Calculated properties

Crystal & Symmetry & Theory & Remark & Result & measured \\
\hline
Ti$_{3}$VAl$_{2}$C$_{2}$ & P$\bar{3}$m1, #164 & DFT-PBEsol & - & elastic stiffness c33 286.1 GPa; elastic stiffness c44 127.8 GPa; ν$_{H}$ 0.190 & - \\
Sc2Cu3 & I4/mmm & DFT-r2SCAN & - & elastic stiffness c33 143.3 GPa; elastic stiffness c44 51.04 GPa; ν$_{H}$ 0.326; polycrystalline P-wave velocity 5.181 km/s; isotropic aggregate V$_{S}$ 2.635 km/s; Debye temperature from elastic constants 350.9 K & - \\
Hf4GaAsN2 & P-6m2 & DFT-PBEsol & - & elastic stiffness c33 305.1 GPa; elastic stiffness c44 140.3 GPa; ν$_{H}$ 0.246; polycrystalline P-wave velocity 5.122 km/s; isotropic aggregate V$_{S}$ 2.971 km/s; Debye temperature from elastic constants 397.6 K & - \\
Cs$_{2}$ZnSnSe$_{4}$ & I$\bar{4}$2m, #121 & DFT (LDA) & - & elastic stiffness c33 89.63 GPa; elastic stiffness c44 11.55 GPa; highest Γ-point phonon frequency of the simulation cell 244.2 1/cm; ν$_{H}$ 0.284; polycrystalline P-wave velocity 2.947 km/s; isotropic aggregate V$_{S}$ 1.620 km/s & - \\
Ca$_{5}$Mg$_{4}$Y & P4/mmm, #123 & DFT-PBEsol & - & elastic stiffness c33 29.01 GPa; elastic stiffness c44 26.01 GPa; ν$_{H}$ 0.307; polycrystalline P-wave velocity 4.528 km/s; isotropic aggregate V$_{S}$ 2.390 km/s; Debye temperature from elastic constants 252.4 K & - \\
ScCoGe & P-62m & DFT-r2SCAN & - & elastic stiffness c33 226.5 GPa; elastic stiffness c44 101.5 GPa; ν$_{H}$ 0.254; polycrystalline P-wave velocity 6.234 km/s; isotropic aggregate V$_{S}$ 3.581 km/s; Debye temperature from elastic constants 479.6 K & - \\
Nb$_{5}$Te$_{4}$ & I4/m, #87 & DFT-PBEsol & - & elastic stiffness c33 152.5 GPa; elastic stiffness c44 66.43 GPa; ν$_{H}$ 0.298; polycrystalline P-wave velocity 4.449 km/s; isotropic aggregate V$_{S}$ 2.387 km/s; Debye temperature from elastic constants 286.3 K & - \\
SrSn$_{2}$Se$_{3}$ & P$\bar{3}$m1, #164 & DFT-PBEsol & - & elastic stiffness c33 77.59 GPa; elastic stiffness c44 44.80 GPa; ν$_{H}$ 0.266; polycrystalline P-wave velocity 4.027 km/s; isotropic aggregate V$_{S}$ 2.274 km/s; Debye temperature from elastic constants 248.3 K & - \\
Ga$_{2}$Al$_{2}$P$_{3}$Sb & P3m1, #156 & DFT-PBEsol & - & elastic stiffness c33 154.8 GPa; elastic stiffness c44 32.08 GPa; ν$_{H}$ 0.284; H$_{V}$ (empirical estimate) 5.624 GPa & - \\
Ta$_{4}$RhCo & P4/mcc, #124 & DFT-PBEsol & - & elastic stiffness c33 422.2 GPa; elastic stiffness c44 72.76 GPa; ν$_{H}$ 0.349; polycrystalline P-wave velocity 4.761 km/s; isotropic aggregate V$_{S}$ 2.294 km/s; Debye temperature from elastic constants 305.3 K & - \\
In$_{2}$CrAlO$_{6}$ & R3, #146 & DFT (LDA) & - & elastic stiffness c33 239.7 GPa; elastic stiffness c44 102.2 GPa; largest single-site spin moment (m$_{max}$) 2.454 μ_B; MAE (positive for easy axis) 0.002 meV/atom; uniaxial magnetocrystalline anisotropy constant K$_{u}$ (positive for easy axis) 0.036 MJ/m³; orbital moment m$_{orb}$ of the most strongly magnetic element -0.035 μ_B & - \\
corundum-type Ti2O3 & R-3c & DFT-r2SCAN & - & elastic stiffness c33 321.1 GPa; elastic stiffness c44 112.3 GPa; ν$_{H}$ 0.317; polycrystalline P-wave velocity 8.841 km/s; isotropic aggregate V$_{S}$ 4.581 km/s; Debye temperature from elastic constants 701.4 K & Poisson's ratio = 0.302 (α-Al2O3 type, 296 K, Hill average of single-crystal constants, ultrasonic pulse), longitudinal speed of sound = 8.535 km/s (α-Al2O3 type, 296 K, Hill average of single-crystal constants, ultrasonic pulse), transverse speed of sound = 4.543 km/s (α-Al2O3 type, 296 K, Hill average of single-crystal constants, ultrasonic pulse), Debye temperature = 689.6 K (α-Al2O3 type (trigonal), single crystal, 300 K, from elastic constants, from Hill average moduli, ultrasonic pulse) \\
Cs$_{3}$RbGd$_{4}$Se$_{8}$ & R$\bar{3}$m, #166 & DFT-PBEsol & - & elastic stiffness c33 71.05 GPa; elastic stiffness c44 23.17 GPa; highest Γ-point phonon frequency of the simulation cell 165.7 1/cm; largest single-site spin moment (m$_{max}$) 6.941 μ_B; ΔH$_{mix}$ relative to RbGdSe$_{2}$ (R$\bar{3}$m) and CsGdSe$_{2}$ (R$\bar{3}$m) 3.372 meV/atom; ν$_{H}$ 0.255 & - \\
Hf6VAs2 & P-62m & DFT-PBEsol & - & elastic stiffness c33 173.2 GPa; elastic stiffness c44 94.67 GPa; ν$_{H}$ 0.300; polycrystalline P-wave velocity 4.183 km/s; isotropic aggregate V$_{S}$ 2.238 km/s; Debye temperature from elastic constants 280.3 K & - \\
Rb2NbCl4Br2 & I4/mmm & DFT-r2SCAN & - & elastic stiffness c33 21.39 GPa; elastic stiffness c44 9.74 GPa; ν$_{H}$ 0.279; polycrystalline P-wave velocity 2.672 km/s; isotropic aggregate V$_{S}$ 1.479 km/s; Debye temperature from elastic constants 157.9 K & - \\
VRuAg$_{2}$ & P4/nmm, #129 & DFT-PBEsol & - & elastic stiffness c33 181.4 GPa; elastic stiffness c44 74.20 GPa; ν$_{H}$ 0.318; polycrystalline P-wave velocity 4.902 km/s; isotropic aggregate V$_{S}$ 2.531 km/s; Debye temperature from elastic constants 341.9 K & - \\
TiV$_{2}$N & P4/nmm, #129 & DFT-PBEsol & - & elastic stiffness c33 380.4 GPa; elastic stiffness c44 59.50 GPa; ν$_{H}$ 0.330; polycrystalline P-wave velocity 7.619 km/s; isotropic aggregate V$_{S}$ 3.839 km/s; Debye temperature from elastic constants 569.8 K & - \\
LaScTiIr$_{2}$ & I$\bar{4}$m2, #119 & DFT-PBEsol & - & elastic stiffness c33 185.4 GPa; elastic stiffness c44 8.89 GPa; ν$_{H}$ 0.438; polycrystalline P-wave velocity 3.892 km/s; isotropic aggregate V$_{S}$ 1.292 km/s; Debye temperature from elastic constants 160.2 K & - \\
Zr3Ti5N8 & R-3m & DFT-PBEsol & - & elastic stiffness c33 477.7 GPa; elastic stiffness c44 210.9 GPa; ν$_{H}$ 0.240 & - \\
NbMo$_{3}$S$_{4}$Se$_{4}$ & P$\bar{6}$m2, #187 & GFN1-xTB (tight binding) & doubtful: it relaxed to a cell whose proportions differ from the given one's by over 8% & elastic stiffness c33 86.68 GPa; elastic stiffness c44 5.13 GPa; ν$_{H}$ 0.323 & - \\
Fe3Al5 & P4/mmm & DFT-PBEsol & - & elastic stiffness c33 219.9 GPa; elastic stiffness c44 148.8 GPa; ν$_{H}$ 0.227; polycrystalline P-wave velocity 7.727 km/s; isotropic aggregate V$_{S}$ 4.590 km/s; Debye temperature from elastic constants 656.8 K & - \\
Ti₄AuN₃ (titanium gold nitride) & P6₃/mmc & DFT-HSE06 & - & elastic stiffness c33 412.8 GPa; elastic stiffness c44 89.88 GPa; ν$_{H}$ 0.285 & - \\
La$_{8}$Zn & I4/mmm, #139 & DFT-PBEsol & - & elastic stiffness c33 46.47 GPa; elastic stiffness c44 22.38 GPa; ν$_{H}$ 0.323; polycrystalline P-wave velocity 2.555 km/s; isotropic aggregate V$_{S}$ 1.308 km/s; Debye temperature from elastic constants 138.6 K & - \\
LaAu3 & P63/mmc & HSEsol & - & elastic stiffness c33 174.5 GPa; elastic stiffness c44 38.96 GPa; ν$_{H}$ 0.392; polycrystalline P-wave velocity 2.993 km/s; isotropic aggregate V$_{S}$ 1.263 km/s; Debye temperature from elastic constants 152.1 K & - \\
Nb$_{3}$Al$_{2}$ & P4/mbm, #127 & DFT-PBEsol & - & elastic stiffness c33 262.5 GPa; elastic stiffness c44 124.0 GPa; ν$_{H}$ 0.246; polycrystalline P-wave velocity 6.779 km/s; isotropic aggregate V$_{S}$ 3.932 km/s; Debye temperature from elastic constants 507.2 K & - \\
Nb$_{4}$SnC$_{2}$S & P$\bar{6}$m2, #187 & DFT-PBEsol & - & elastic stiffness c33 307.6 GPa; elastic stiffness c44 112.2 GPa; ν$_{H}$ 0.281; polycrystalline P-wave velocity 6.414 km/s; isotropic aggregate V$_{S}$ 3.540 km/s; Debye temperature from elastic constants 481.9 K & - \\
PtCu$_{6}$ & R$\bar{3}$, #148 & DFT-PBEsol & - & elastic stiffness c33 304.5 GPa; elastic stiffness c44 47.66 GPa; ν$_{H}$ 0.359; polycrystalline P-wave velocity 4.765 km/s; isotropic aggregate V$_{S}$ 2.236 km/s; Debye temperature from elastic constants 327.8 K & - \\
Sc$_{2}$N & P6$_{3}$mc, #186 & DFT-PBEsol & - & elastic stiffness c33 193.1 GPa; elastic stiffness c44 28.08 GPa; ν$_{H}$ 0.276; polycrystalline P-wave velocity 6.969 km/s; isotropic aggregate V$_{S}$ 3.877 km/s; Debye temperature from elastic constants 513.9 K & - \\
InSbTe$_{2}$ & R$\bar{3}$m, #166 & DFT (LDA) & - & elastic stiffness c33 55.40 GPa; elastic stiffness c44 45.47 GPa; ν$_{H}$ 0.262 & - \\
CsF$_{2}$ & I4/mmm, #139 & DFT-r2SCAN & - & elastic stiffness c33 95.81 GPa; elastic stiffness c44 9.16 GPa; ν$_{H}$ 0.243; polycrystalline P-wave velocity 3.007 km/s; isotropic aggregate V$_{S}$ 1.752 km/s; Debye temperature from elastic constants 209.2 K & - \\
HfZrN2 & P63/mmc & DFT-PBEsol & - & elastic stiffness c33 502.4 GPa; elastic stiffness c44 190.1 GPa; ν$_{H}$ 0.217; polycrystalline P-wave velocity 7.004 km/s; isotropic aggregate V$_{S}$ 4.209 km/s; Debye temperature from elastic constants 612.0 K & - \\
Nb$_{2}$W$_{3}$Mo$_{4}$ & P$\bar{3}$m1, #164 & DFT-PBEsol & - & elastic stiffness c33 389.5 GPa; elastic stiffness c44 144.2 GPa; ν$_{H}$ 0.304; polycrystalline P-wave velocity 5.787 km/s; isotropic aggregate V$_{S}$ 3.073 km/s; Debye temperature from elastic constants 406.9 K & - \\